DFT results

Formula & Space group & Case & Method & Remark & Result \\
\hline
ordered PdSbTe$_{0.5}$Se$_{0.5}$ & #4 & - & r²SCAN & - & formation energy -0.40 eV atom⁻¹ \\
Ge2SiC & Cm & (010) surface, 7.9 Å film & GGA-PBEsol & doubtful & DOS within ~0.2 eV of E$_F$ 0.248 states/eV per atom \\
ordered Hf$_2$Ge$_{0.5}$Si$_{0.5}$N$_4$ & #12 & - & SevenNet-l3i5 (machine-learned potential) & - & Hill-averaged shear modulus G$_H$ 71.05 GPa; Young's modulus (Voigt–Reuss–Hill average) 190.6 GPa; maximum zone-centre vibrational frequency of the computational cell 780.6 1/cm; Hill-averaged Poisson ratio 0.341; polycrystalline longitudinal elastic wave velocity v$_l$ 5.678 km s⁻¹; transverse sound velocity v$_t$ of the polycrystalline aggregate 2.787 km s⁻¹ \\
SnPb$_2$SeTe$_2$(10$\bar{1}$0) & #164 & thickness t = 15.7 Å & LDA & - & conduction band minimum below the vacuum level 4.15 eV \\
BiSbI$_6$ & #146 & nanosheet, N = 2 layers & r²SCAN+D3(BJ) & - & conduction band minimum below the vacuum level 3.87 eV \\
Zn$_3$Si$_2$GeN$_6$ & #12 & - & GGA-PBEsol & - & mean Si–neighbor distance (6 nearest neighbors) 1.928 Å; mean Ge–neighbor distance (6 nearest neighbors) 2.010 Å \\
lithium calcium aluminium fluoride(11$\bar{2}$0) & #149 & thickness t = 10.0 Å & LDA & - & E$_{vac}$ − E$_{VBM}$ 8.83 eV \\
boron antimonide & - & (110) thin film, ca. 8 Å thick, outermost antimony exchanged for phosphorus & GGA-PBEsol & - & conduction band minimum below the vacuum level 4.80 eV \\